First-principles data

Pr₃UO₆Cl₃ [P6₃/m], 300 K
functional: r²SCAN
frequency ω at which the normalized cumulative κ_L reaches 50%: 46 cm-1
frequency ω at which the normalized cumulative κ_L reaches 90%: 349 cm-1

lithium orthotantalate (Li₃TaO₄) [C2/m], 300 K
functional: r²SCAN
frequency ω at which the normalized cumulative κ_L reaches 50%: 86 cm-1
frequency ω at which the normalized cumulative κ_L reaches 90%: 230 cm-1